1. isolated system of one neutral potassium atom and one neutral niobium atom, head-on approach along the lowest potential curve found, at the stated c.m. energy: scalar-relativistic Hartree-Fock (remark: not checked against measurements) minimum approach distance at an energy of 3 eV 2.151 Å, minimum approach distance at an energy of 10 eV 1.735 Å, minimum approach distance at an energy of 30 eV 1.410 Å, minimum approach distance at an energy of 100 eV 1.077 Å, minimum approach distance at an energy of 300 eV 0.817 Å, minimum approach distance at an energy of 1000 eV 0.563 Å
2. InP (space group F-43m) doped with 7.3×10²⁰ cm⁻³ Se occupying 3.7% of the P sublattice, ordered doping with neutral centers, lattice parameters constrained to undoped r2SCAN+rVV10 values, excluding spin-orbit coupling: DFT (r2SCAN) (remark: the same calculation in HSE06 missed its lab check; the Fermi level is uncertain; the sampled k-points may miss some valleys) E_F − E_V 2.017 eV, blue shift of the absorption edge 1.028 eV
3. gas-phase dissociative ionization e⁻ + AlMe2(nBu) → AlMe2⁺ + nBu + 2 e⁻: r2SCAN-D4//ωB97X-D3(BJ) (remark: not checked against measurements) E_th (thermochemical, 0 K) 9.31 eV
4. amorphous Si₃N₄ with 4.3×10¹⁴ cm⁻² NH₂ and 4.3×10¹⁴ cm⁻² NH, reaction N-H* + Ge2H6 → N-GeH2(GeH3)* + H2, 10 Pa gas pressure, 1.16 nm² cell: transition-state theory on ωB97M-V//r2SCAN+rVV10 (remark: r2SCAN+rVV10 missed its lab check on sticking probabilities; its edge-sharing tetrahedra may be unusually reactive; one patch of a glass that a learned potential made; the slab has a lower form; with estimated vibrations) decadic logarithm of the rate coefficient in s⁻¹ for reaction out of the adsorbed state at 250 °C -6.2
5. a-SiO₂ with a surface OH coverage of 4.1 per nm², reaction O-H* + Hf(NMe2)4 → O-Hf(NMe2)3* + HNMe2 (Hf(NMe2)4 = tetrakis(dimethylamido)hafnium) at a full inhibitor layer of butylphosphonic acid (bound by BuPO3H2 + OH* → PC4H10O3* + H2O; 3.4 per nm²), less one molecule per cell,, 10 Pa gas pressure, 1.45 nm² cell: transition-state theory on HSE06-D3(BJ)//r2SCAN+rVV10 (remark: not checked against measurements; a higher saddle may lie on the way; an unconfirmed saddle; one patch of a glass that a learned potential made; the separated products may be too high; the slab has a lower form; with estimated vibrations) log10(net TOF / s⁻¹) at 150 °C, without competing reactions 3.9, log10(net TOF / s⁻¹) at 250 °C, without competing reactions 2.4, log10(net TOF / s⁻¹) at 350 °C, without competing reactions 1.2
6. cubic BAs (space group No. 216), tungsten replacing boron (W_B), defect charge -1, off-center W resembling an interstitial next to a vacancy, scattering by free carriers excluded, 1e20 defects per cm³, at 300 K within the RTA: HSE06 (partly with r2SCAN force constants) + T-matrix and Boltzmann transport (remark: the same calculation in r2SCAN missed its lab check on dopants that give free carriers; rough, as its electronic state depends on the k-points; rough, as it relaxed to another structure than r2SCAN's; that move may be an artifact of one k-point) phonon frequency at 50% cumulative lattice thermal conductivity 1.1 THz, Λ_ph at 50% cumulative κ_ph 2300 nm
7. PtSi growth on Si-terminated PtSi(011) (unit cell with b < a < c) by thermal ALD with PtF₆, SiCl₄ and H₂ dosed in that order, doses: 10 Pa for 2 s then 100 Pa for 10 s then 100 Pa for 10 s, with 5 s purges: a mean-field microkinetic model on r2SCAN+rVV10//rev-vdW-DF2 (worse than guessing on published processes) (remark: this model missed its lab check; saturation is unsure, as dense layers rebuild the surface; no growth of PtSi; that may be false, as this functional puts deposition too far uphill; not yet steady) net Pt atom uptake per ALD cycle at 400 °C 0.12 atoms/nm², net Si atom uptake per ALD cycle at 400 °C 0.00 atoms/nm²
8. amorphous In-Ga-Zn oxide (In:Ga:Zn = 1:2:1), 12 O atoms (those within 4 Å of the defect) at an O vacancy (charge 0; the missing O was bonded to 1 In, 2 Ga and 1 Zn; nearest metals Ga at 1.6 Å, In at 1.6 Å, Zn at 1.9 Å, Ga at 3.2 Å and Ga at 3.2 Å): DFT (r2SCAN) (remark: not checked against measurements; a learned potential made the glass; includes a lasting rearrangement of the glass) mean initial-state ΔE_B(O 1s) relative to the same atoms with no defect -0.01 eV
9. Ge-doped m-ZrO₂ (P21/c), 6.25 cat% Ge, in-plane cell vectors of the polar phase's (111) plane scaled by -1% biaxial strain, own orientation of lowest energy, one special quasi-random Zr₃₀Ge₂O₆₄ cell: r2SCAN+rVV10 (remark: not checked against measurements; the monoclinic phase is strongly distorted) energy relative to the polar o-phase (Pca2_1) film -0.1 meV per formula unit
10. antipolar orthorhombic (Pbca) ZrO2 with Sr on 3.12% of the cation sites and compensating vacancies on 1.56% of the O sites, clamped to the polar phase's (111) plane at +3% biaxial strain, in its own lowest orientation, one quasi-random Zr31SrO63 cell: r2SCAN+rVV10 (remark: not checked against measurements) short lattice constant of the pseudocubic cell 5.126 Å, intermediate edge length of the pseudocubic cell 5.165 Å, pseudocubic long-axis length 5.339 Å
11. iPrOH adsorbed on Ru(0001), with a quarter layer of O in hcp hollows (2×2), undissociated, 0.99 molecules/nm²: rev-vdW-DF2 d_min(O_ads-Ru_surf) 2.20 Å
12. aqueous [Ru(C3H6NO2)(H2O)4]²⁺, octahedral, doublet, ligand bound by 1 amine N and 1 carboxyl O; ligand, in any protonation state: L-alaninate: ωB97M-V/SMD//B3LYP-D4 with no outer waters IAO-derived charge on the ruthenium atom 1.35 e, intrinsic atomic orbital charge on the L-alaninate ligand -0.25 e, average H2O ligand charge (IAO) 0.22 e, intrinsic atomic orbital (IAO) charge of the most positive hydrogen 0.455 e, integrated spin density on Ru 0.91
13. the aqueous cleavage of the Si-O bond of SiF3-OSiH3 (a cluster model of SiO2) by OH⁻, 3 further explicit waters, etchant at 1 mol/L, associative path: ωB97M-V/SMD//B3LYP-D4 (remark: this method missed its lab check) electronic energy of the pre-reaction complex with respect to the separated reactants -22.4 kJ/mol, electronic energy change from the separated reactants to the first intermediate (adduct) -154.8 kJ/mol, electronic energy of the second transition state (formation of the Si–O bond) with respect to the isolated reactants -127.3 kJ/mol, electronic energy change on forming the second intermediate (an adduct) from the isolated reactants -138.7 kJ/mol, electronic energy of TS3 (2 H transfers) relative to the separated reactants -94.1 kJ/mol, electronic energy of adduct INT3 minus the sum of the electronic energies of the isolated reactants -117.8 kJ/mol
14. CH₃I_ads → CH₃_ads + I_ads on silicon-terminated NiSi₂(111): harmonic transition-state theory on rev-vdW-DF2 (remark: this method missed its lab check on barriers) log₁₀ of the forward rate constant k_f (s⁻¹) at 200 °C 6.0, log₁₀ of the forward rate constant k_f (s⁻¹) at 300 °C 7.0, log₁₀ of the forward rate constant k_f (s⁻¹) at 400 °C 7.7, log10 of the reverse rate constant in s⁻¹ at 300 °C, per site at unit coverages -8.8, log₁₀ of the surface reaction probability per collision from the gas phase at 300 °C -4.9
15. amorphous InGaZnO4 (cooled at 3 K/ps), In atom (bonded to 5 O at 2.09 to 2.22 Å), defect-free, quenched sample 7: HSE06 on r2SCAN geometries (remark: such values missed their lab check, which had only other elements; a learned potential made the glass) ¹¹⁵In NMR quadrupolar coupling parameter C_Q 136 MHz
16. amorphous In-Ga-O with In:Ga = 3:1, Ga atom (bonded to 4 O; 3.07 Å from the defect) at interstitial H (charge -1; as H on metal; nearest metals Ga at 1.5 Å, Ga at 3.0 Å, In at 3.0 Å, Ga at 3.1 Å and Ga at 3.2 Å): DFT (r2SCAN) (remark: not checked against measurements; a learned potential made the glass; usually not the lowest form at this charge; without the cell's charged background, about 0.2 eV higher per unit of positive charge; with the core hole its sign may differ) initial-state Ga 1s binding energy relative to the average for gallium in the defect-free film 0.24 eV, initial-state chemical shift of the Ga 1s XPS binding energy from the same atom's defect-free value 0.10 eV
17. F⁻ formation from gaseous WF₂Cl₂ by electron-induced ion-pair dissociation, leaving WFCl₂⁺: B2GP-PLYP-D3(BJ)//ωB97X-D3(BJ) (remark: not checked against measurements; a ground state's spin is unsure) E_th (thermochemical, 0 K) 9.89 eV
18. surface reaction CH₃CHNC(CH₃)NC(CH₂)CH₃* → CH₃C(CH₂)NC(CH₃)NCCH₃* + H* on the Ni-terminated δ-Ni₂Si(100) surface (axes b < a < c): RPBE//rev-vdW-DF2 forward activation barrier from the adsorbed reactant 0.96 eV, saddle-point energy with respect to the gaseous reactant -0.02 eV
19. clean Si(001)-(2×1) with a single subsurface P dopant atom just under the site, reaction AsH3(g) → AsH2* + H* (dissociative adsorption) at the two atoms of one dimer (bare Si and bare Si), 2.36 nm² surface cell: transition-state theory on r2SCAN+rVV10 (remark: this method missed its lab check on barriers; a lower path may exist; the adsorbed state is at another site) common logarithm of the rate constant in s⁻¹ for the adsorbed reactant to cross the barrier at 400 °C 8.4, common logarithm of the rate constant in s⁻¹ for the adsorbed reactant to cross the barrier at 600 °C 9.3, common logarithm of the rate constant in s⁻¹ for the adsorbed reactant to cross the barrier at 800 °C 9.8, common logarithm of the rate constant in s⁻¹ for the adsorbed reactant to cross the barrier at 1000 °C 10.2
20. a-In–Ga–Zn–O with cation ratio In:Ga:Zn = 4:1:1, O atom (bonded to 2 In, 1 Ga and 1 Zn; 3.74 Å from the defect) at interstitial H (charge +1; as a hydroxyl; nearest metals In at 2.6 Å, Zn at 2.6 Å, In at 2.7 Å, In at 2.8 Å and Ga at 3.2 Å): DFT (r2SCAN) (remark: not checked against measurements; a learned potential made the glass; without the cell's charged background, about 0.2 eV higher per unit of positive charge; with the core hole its sign may differ) initial-state O 1s binding energy relative to the average for oxygen in the defect-free film 0.24 eV, initial-state chemical shift of the O 1s XPS binding energy from the same atom's defect-free value 0.11 eV
21. reaction Si2H6* → SiH3SiH2* + H* on Si-terminated ZrSi2(021) (axes c < a < b): harmonic transition-state theory on r2SCAN+rVV10//rev-vdW-DF2 (remark: the same calculation in rev-vdW-DF2 missed its lab check on barriers) log10 of the reverse rate constant in s⁻¹ at 300 °C, per site at unit coverages -0.7, log₁₀ of the surface reaction probability per collision from the gas phase at 300 °C -0.2
22. gas-phase reaction ZrCl3 → ZrCl2 + Cl: optB88-vdW//PBE0-D3(BJ) (remark: not checked against measurements; a ground state's spin is unsure) ΔH_298K of reaction 513.2 kJ/mol
23. gas-phase reaction SnMe(NMe2)3 + NH3 → Sn(NH2)(NMe2)3 + CH4: ωB97M(2)//PBE0-D3(BJ) (remark: not checked against measurements; the barrier from the reactants' complex may be much higher) ΔH‡ (298 K), one step, relative to separated reactants 167.6 kJ/mol
24. Mo(CH2CHCH2)4 adsorbed on Mo(110): rev-vdW-DF2 d_min(C–Mo), adsorbate C to surface Mo 2.18 Å, d_min(H–Mo), adsorbate H to surface Mo 2.02 Å, length of the longest Mo-C bond within the adsorbed species 2.27 Å, longest carbon-carbon bond length in the adsorbate 1.52 Å, length of the longest C-H bond within the adsorbed species 1.18 Å
25. second transition state in the aqueous cleavage of the Zn-O bond of Zn(OH)(H2O)2-OZn(OH)(H2O)2 (a cluster model of an oxide of In, Ga, Zn or Sn, such as IGZO or ITO) by H3PO4, 3 further explicit waters, etchant at 1 mol/L, a path on which the metal first binds the new group; at this point: Zn-O breaks: B3LYP-D4/C-PCM Zn–O(leaving group) distance 2.886 Å, absolute value of the imaginary frequency 138 cm^-1
26. hydroxylated MgO(111), with 13.1 bridging OH per nm², O atom (in C2F3O2; bonded to C; accepting 2 H bonds from O) of the adsorbed product of the step OH* + CF3COOH → O2CCF3* + H2O, coverage 1.09 per nm²: r2SCAN on r2SCAN+rVV10 geometries (remark: the product may have lower forms; less sure, as electrons probably drifted into a level that the hole pulls down) O Bader charge (core-hole state, incl. hole charge) -0.68 e, Bader electrons gained by the adsorbate upon core-hole creation (overestimates the charge transfer) 0.18
27. free-standing (001) slab of polar orthorhombic (Pca21) ZrO₂ with 8 cation layers, polar c axis, F⁻ adsorption on the positive face and F-for-O substitution on the negative face, 1 of each per 27 Å² surface cell: r2SCAN+rVV10 (remark: not checked against measurements) ECN of cation layer 7 from the P+ surface 6.6, ECN of cation layer 8 from the P+ surface 5.7
28. the gas-phase reaction SeH(NEtMe) → SeH(NHMe) + C2H4: transition-state theory on r2SCAN-D4//PBE0-D3(BJ) (remark: not checked against measurements) log10(k∞/s⁻¹) at 200 °C -13.3, log10(k∞/s⁻¹) at 300 °C -8.6, log10(k∞/s⁻¹) at 400 °C -5.3
29. dissociative electron ionisation of an isolated SiCl₃(OCH₂CF₃) molecule giving neutral SiCl₂(OCH₂CF₃), Cl⁺ and 2 outgoing electrons: r2SCAN-D4//ωB97X-D3(BJ) (remark: not checked against measurements) E_th (thermochemical, 0 K) 17.67 eV
30. gaseous GeI: ωB97M-V//PBE0-D3(BJ) (remark: spin-orbit coupling is treated only roughly) ground-state spin multiplicity 2
31. wurtzite Al0.75Sc0.25N with As on 2.08% of the anion sites, stress-free, one quasi-random Al36Sc12N47As cell: hybrid DFT (HSE06) κ_⊥ (static, perpendicular to c, fixed strain) 9.15, static relative permittivity ε_r along c at constant strain 12.29
32. the reaction hfac* + H2O2* → Hhfac* + OOH* on Ir(111), Hhfac: hexafluoroacetylacetone (enol), hfac: hexafluoroacetylacetonate: harmonic transition-state theory on RPBE//rev-vdW-DF2 log10 of the reverse rate constant in s⁻¹ at 300 °C, per site at unit coverages 12.8